With DFT-PBE, we obtain for Al2SeS(100) (Pmn2_1) (7.5 Å thick film) a surface energy per unit area of 0.55 J/m^2.
Calculations on Cu2InAlO4 (P-3m1) with MACE-MPA-0 (machine-learned potential) yield a volume of 12.3 Å³ per atom.
Calculations on In2Ga4Se3S3 (Cm) with PBE+D3(BJ) yield a m_h* (harmonic average over directions) of 0.265 m_0.
With DFT-PBE, we obtain for a (110) slab of CdTe (ca. 9 Å thick) an E_vac − E_VBM of 5.18 eV.
With HSE06@PBE, we obtain for InGaAlP3(110) (C222_1) (10.6 Å thick film) a calculated energy band gap of 1.39 eV.
With DFT-PBE, we obtain for a sheet of SnGeSe2 (Pmc21) (2 layers) (remark: doubtful) an electron affinity (EA) of 3.37 eV.
With DFT-PBEsol, we obtain for the (100) surface of MgCuO2 (Pmn21) (9.9 Å film) a density of states within about 0.2 eV of the Fermi energy of 0.575 states/eV per atom, a spin polarisation of the electronic states near the Fermi level of -56.19 % and a max. atomic spin moment m_s of 0.577 μ_B.
Calculations on HfSiC2(11-20) (R3m) (4.9 Å thick film) with PET-MAD-S 1.6 (machine-learned potential) yield a surface energy per unit area of 1.86 J/m^2.
Calculations on S substituting for N (next to 3 Ge and 1 Zn) in ZnGeN2 (R3m) (1 in 14) with DFT (LDA) yield a unit-cell edge length a of 3.234 Å, a lattice constant c of 15.72 Å, a mean dopant–neighbour distance over the 4 closest atoms of 2.308 Å and a change in cell volume per atom of 5.693 %.
Calculations on Rb2SiF6 (Fm-3m) with DFT (r2SCAN) yield a calculated energy band gap of 8.32 eV.
Calculations on a neutral Pb vacancy (V_Pb) (site 1 of 4) in Pb4SnSe4Te (Cm) (30-atom supercell, elemental reference states) with PET-MAD-S 1.6 (machine-learned potential) yield a formation energy of 1.12 eV.
Calculations on InGaAl2O6 (Cm) with DFT-PBEsol yield a conduction-band effective mass of 0.29 m_0.
Calculations on a neutral Al antisite on the P site (Al_P) in Al2NP (R-3m) (28-atom supercell) with DFT (r2SCAN) yield a density of states within about 0.4 eV of the Fermi energy of 0.129 states/eV per atom.
With AM05, we obtain for Ga2BAl3N6 (P31m) a calculated max. energy gap near E_F of 3.426 eV and a calculated HOMO-LUMO energy gap ΔE_HL of 3.426 eV.
Calculations on a neutral Ta vacancy (V_Ta) in TaPtS2Se2 (P-3m1) (24-atom supercell, elemental reference states) with DFT-PBE (remark: doubtful: it includes the strain energy of another functional's geometry) yield a formation energy of 2.88 eV.
With DFT-PBE, we obtain for GaAlPSb(11-20) (P3m1) (8.2 Å thick film) an electron affinity (EA) of 3.97 eV.